| Crystal | System | Method | Remark | Bulk stress σ$_{xx}$ at the same strain (x along the 5.24 Å in-plane cell edge, tension positive) [GPa] | in-plane stress perpendicular to the 5.24 Å cell edge in the bulk crystal at the same strain (tensile positive) [GPa] | Unsigned in-plane shear stress of the strain-matched bulk in the direction of the 5.24 Å cell edge [GPa] | in-plane surface stress τ in the direction of the 5.24 Å cell vector (positive in tension) [N/m] | Surface stress component perpendicular to the 5.24 Å axis (positive in tension) [N/m] | Magnitude of the surface stress f$_{xy}$ (x along the 5.24 Å cell edge) [N/m] |
|---|---|---|---|---|---|---|---|---|---|
| freestanding (010)-oriented monoclinic HfO$_2$ (P21/c) thin film with a thickness of 6 cation layers | both in-plane lattice parameters strained by +3%, bare faces | r²SCAN+rVV10 | not checked against measurements | 9.45 | 7.59 | 1.23 | 2.72 | 9.04 | 0.23 |